First-principles data

| Compound | Space group | Case | Theory | Result | measured |
|---|---|---|---|---|---|
| Cr2HfN5Ti2 | R3m | +0.8% biaxial strain in the (0001) plane | DFT-r2SCAN | lattice constant a 3.067 angstrom; c 36.29 angstrom; ρ 7.553 g/cm^3; mean distance to the closest neighbouring atom 2.126 angstrom; min. Hf–1NN distance 2.201 angstrom; longest center-to-vertex distance in the Hf coordination polyhedron 2.204 angstrom | - |
| Cu6SnO8 | Fm-3m | at 1.5 GPa | DFT-r2SCAN | lattice constant a 9.121 angstrom; ρ 5.496 g/cm^3; mean distance to the closest neighbouring atom 1.929 angstrom; min. Sn–1NN distance 2.214 angstrom; longest center-to-vertex distance in the Sn coordination polyhedron 2.214 angstrom; volume strain ε_V -0.952 % | - |
| Ba4PPt | P2/m | - | DFT-r2SCAN | lattice constant a 7.867 angstrom; unit cell dimension b 4.622 angstrom; c 8.021 angstrom; ρ 4.415 g/cm^3; mean distance to the closest neighbouring atom 3.131 angstrom; conventional unit-cell parameter β 90.70 deg | - |
| GeNi9Sb2 | P4/mmm | -3% uniaxial strain along [001] | DFT-r2SCAN | lattice constant a 3.690 angstrom; c 10.54 angstrom; ρ 9.767 g/cm^3; mean distance to the closest neighbouring atom 2.526 angstrom; min. Sb–1NN distance 2.586 angstrom; longest center-to-vertex distance in the Sb coordination polyhedron 2.609 angstrom | - |
| LaPPd | P6_3/mmc | - | DFT-PBEsol | lattice constant a 4.225 angstrom; c 7.915 angstrom; ρ 7.498 g/cm^3; mean distance to the closest neighbouring atom 2.673 angstrom | a = 4.269, c = 7.909 Å (Ni2In type) |
| CoCuRuTi3 | I4/mmm | +1.5% biaxial strain in the (001) plane | DFT-r2SCAN | lattice constant a 4.364 angstrom; c 18.00 angstrom; ρ 7.116 g/cm^3; mean distance to the closest neighbouring atom 2.635 angstrom; min. Cu–1NN distance 2.656 angstrom; longest center-to-vertex distance in the Cu coordination polyhedron 3.086 angstrom | - |
| C3Nb2Ru2 | C2/m | +2% biaxial strain in the (010) plane | DFT-r2SCAN | lattice constant a 10.52 angstrom; unit cell dimension b 3.178 angstrom; c 5.320 angstrom; ρ 8.231 g/cm^3; mean distance to the closest neighbouring atom 2.098 angstrom; min. C–1NN distance 2.036 angstrom | - |
| Sc5CuSe6S2 | R3m | - | DFT-HSE06 | lattice constant a 7.747 angstrom; c 19.05 angstrom; ρ 4.157 g/cm^3; mean distance to the closest neighbouring atom 2.509 angstrom; min. Sc–1NN distance 2.458 angstrom; longest center-to-vertex distance in the Sc coordination polyhedron 2.749 angstrom | - |